Computed values

triclinic La6P3As2Bi [P-1], neutral V_As, 36 atoms/cell by DFT (LDA) (remark: doubtful) => total spin moment per cell 0.000 Bohr magnetons, highest spin moment of any atom 0.000 Bohr magnetons